DFT results

Within r2SCAN, the tungsten impurity at a Σ13 (431)/[1̄11] symmetric tilt grain boundary in face-centered cubic copper (substituting for Cu, 3.07 solute atoms per nm²) is found to have a nearest-neighbor W-Cu distance (shortest) of 2.54 Å, a net Bader charge of the W solute atom of 0.64 e and a GB expansion along the plane normal, referenced to the clean GB of 0.04 Å.